Computed values

crystal	symmetry	theory	remark	formation energy from the elements [eV per atom]	experiment
tetragonal Sc4Au3Zn	P4/mmm	BEEF-vdW	-	-0.7	-
orthorhombic Ge2Si11C	Imm2	GGA-PBEsol	-	0.1	-
tetragonal YNi2P2	P4/nmm	SCAN	doubtful: it includes the strain energy of another functional's geometry	-1.1	-
orthorhombic Mn3IrSi	P212121	GGA-PBE	-	-0.3	-
monoclinic Ba2CaMoO6	C2/m	AM05	doubtful: it includes the strain energy of another functional's geometry	-2.7	-
monoclinic Hf4TiVN4	Cm	GGA-PBEsol	-	-1.5	-
monoclinic HfPtSnS6	Cm	HSE06+D3(BJ)	doubtful: it includes the strain energy of another functional's geometry	-1.0	-
Cd5ZnSSe5	P3m1	SevenNet-0 (machine-learned potential)	-	-0.6	-
monoclinic KHSe	P21/m	PET-MAD-S 1.6 (machine-learned potential)	doubtful: it relaxed to a cell whose proportions differ from the given one's by over 8%	-0.8	KHSe (R-3m): formation enthalpy = -35.9 kcal/mol (298 K)
W2N3I3	Pm	rVV10	-	-0.2	-
TiNiAl4	F222	MACE-MPA-0 (machine-learned potential)	-	-0.3	-
orthorhombic KSiO2H	Cmcm	r²SCAN	doubtful	-1.6	-
Li6PO5I	F-43m	GGA-PBEsol	-	-2.2	-
In2AsP	Imm2	HSE	doubtful: it includes the strain energy of another functional's geometry	0.0	-
KNaSr2Cl6	R3	DFT-LDA	doubtful: it includes the strain energy of another functional's geometry	-2.5	-
monoclinic Mg4CdHgS6	P2/m	GGA-PBEsol	-	-1.1	-
SrMgLiSi2	P42/mmc	TM	-	-0.4	-
trigonal ordered Cs1.5Na1.5Sb	P3m1	HSE	-	-0.4	-
orthorhombic AuCuO	Cmcm	GGA-PBEsol	-	-0.1	-
monoclinic Pb3Hg2Sn3S8	Cm	MS1	doubtful: it includes the strain energy of another functional's geometry	-0.3	-
hexagonal CaHgGe	P63/mmc	DFT-LDA	-	-0.6	-
NbRh2Co	Ama2	AM05	doubtful: it includes the strain energy of another functional's geometry	-0.4	-
W2MoTe6	P-6m2	rev-vdW-DF2	-	-0.1	-
trigonal ordered In0.75Ga0.25N	P3m1	DFT-LDA	-	-0.3	-